Simulation summary

LDA gives a 2D slab of SnPtS2Se2 (P2/m, monoclinic) (1 layer) a mh* (harmonic average over directions) of 0.480 m₀.
vdW-DF-cx gives SnGeSi(11-20) (P3m1, trigonal) (6.2 Å film, hydrogen-capped) a valence band maximum below the vacuum level of 4.63 eV.
PBE gives the (110) surface of MoRu2Al (Fm-3m) (4.3 Å film) an average DOS within approximately ±0.2 eV of the Fermi level of 0.610 states/eV per atom.
SCAN predicts that Cl_{S} (next to 1 Cd and 3 Mg) in ordered Mg0.5Cd0.5S (R3m, rhombohedral) (1 in 14) (remark: doubtful: it includes the strain energy of another functional's geometry) has a substitution energy E_sub of 1.32 eV.
PBE gives MnP-type vanadium arsenide(001) (12.5 Å film) an electron work function of 4.65 eV.
r²SCAN gives a neutral Ag vacancy in B11 ZrAg (P4/nmm) (32-atom cell) an average outward movement of the atoms coordinating the defect site of -0.027 Å and a maximum host-atom displacement Δr_max of 0.069 Å.
PBE gives a 2D slab of chromium sulfide bromide (Pmmn, orthorhombic) (1 layer) a largest single-site spin moment (m_max) of 2.800 μ_B.
vdW-DF-cx predicts that VCr (Pm-3m) (remark: doubtful: it includes the strain energy of another functional's geometry) has a mixing enthalpy (reference states: V and Cr, both in space group Im-3m) of -86.48 meV atom⁻¹.